Calculated properties

Crystal  Symmetry  Method  Result
AlSc2  P63/mmc, No. 194  GGA-PBEsol  formation enthalpy -0.4 eV/atom
calcite-type GaBO3  R-3c  HSE06+D3  calculated band gap Eg 6.4 eV